Simulation summary

[r2SCAN+U+rVV10] KBiMnCl6 (P-31c): formation enthalpy = -1.57 eV atom⁻¹
[DFT (r2SCAN)] CuAl2-type FeZr2: number of 4d electrons per zirconium atom in filled states = 3.2, EF-referenced center of mass of the occupied Zr 4d partial DOS = -1.47 eV, number of 3d electrons per iron atom in filled states = 6.8, EF-referenced center of mass of the occupied Fe 3d partial DOS = -2.33 eV
[DFT (r2SCAN)] HfZnGa (C2/m): resistivity × MFP, worst axis = 30.6 ×10⁻¹⁶ Ω m²
[DFT (r2SCAN)] RbIrCdH6 (P312): ΔE(VB1–VB2) = 0.00 eV
[GW (G₀W₀@r2SCAN)] MgHg2Cd2Te5 (I-4m2): calculated smallest direct gap = 1.18 eV, Z factor at the valence band edge = 0.75, QP weight at the CBM = 0.77, calculated band gap with SOC = 0.94 eV, calculated lowest direct bandgap including spin-orbit interaction = 0.94 eV
[r2SCAN+U+rVV10] MnTl2KCl6 (P-1): Mn 3d-band center vs. VBM (occupied states) = -3.73 eV, number of 3p electrons per chlorine atom in filled states = 5.5, Cl 3p-band center vs. VBM (occupied states) = -1.88 eV
[r2SCAN+U] CsRbFeF6 (I-4m2): absolute difference between majority- and minority-spin VBM energies = 1.23 eV, energy separation between the spin-up and spin-down conduction band minima = 1.82 eV
[DFT (r2SCAN)] Ni2TiHf2 (P4/mbm): hyperbolic window width = 0.00 eV, average imaginary part of the interband relative permittivity (800–2500 nm) = 56
[DFT (r2SCAN)] Ta2Ba3O7 (I4/mmm): average Bader volume of Ba = 22.7 Å³, average Bader volume of Ta = 10.0 Å³, average Bader volume of O = 13.2 Å³
[DFT (r2SCAN)] Y4Mg3Ir2 (P2/m), 193Ir Mössbauer spectrum: isomeric shift of iridium referred to Ir metal = 2.23 mm/s
[DFT (r2SCAN)] Zn4AuAg (C2/m): ε2 at 3 eV excluding the intraband (Drude) term = 10, ε2 at 5 eV excluding the intraband (Drude) term = 3.0
[DFT (r2SCAN)] Sc4GeSe2S (P2/m) (remark: metallic, and in good metals electrons carry most of the heat): Pugh ratio (K/G) = 1.49, longitudinal wave velocity = 6.00 km/s, transverse sound velocity = 3.57 km/s, Debye-averaged speed of sound = 3.95 km/s, ΘD = 434 K, amorphous limit of the lattice thermal conductivity = 0.99 W/m-K